First-principles data

MS1 predicts that Mo2STe3 in P-6m2 (P3m1 order with 12% unlike pairs) (remark: doubtful: it includes the strain energy of another functional's geometry) has an energy relative to the P3m1 order with 22% unlike pairs of 8.423 meV/atom.